[r2SCAN] tetragonal NiBa2H5 in I4mm, #107: volume = 15.3 Å^3/atom
[r2SCAN+rVV10] HfS3 in P63/mmc: volume = 21.9 Å^3/atom
[r2SCAN+rVV10] rhombohedral cobalt arsenate in R-3m, #166: volume = 10.6 Å^3/atom
[PBE] orthorhombic mercury(II) bromide iodide in Cmc21, #36: volume = 45.4 Å^3/atom
[r2SCAN] hexagonal V2TaC2P in P63/mmc, #194: volume = 11.1 Å^3/atom
[r2SCAN] orthorhombic SrSi4As2 in Cmmm, #65: volume = 22.5 Å^3/atom
[r2SCAN] YNiTl in Pnma: volume = 20.6 Å^3/atom
[r2SCAN+U] monoclinic Co2NiNaO6 in C2/m, #12: volume = 11.5 Å^3/atom
[r2SCAN] tetragonal Ni2Co2CaB4 in P42mc, #105, spin-unpolarized: volume = 9.6 Å^3/atom
[r2SCAN+rVV10] tetragonal BeZnGe2N4 in P-42m, #111: volume = 10.2 Å^3/atom
[r2SCAN+U] triclinic SnVO5P in P-1, #2: volume = 12.7 Å^3/atom
[r2SCAN] tetragonal TaLaKRbO5 in P4/nmm, #129: volume = 18.1 Å^3/atom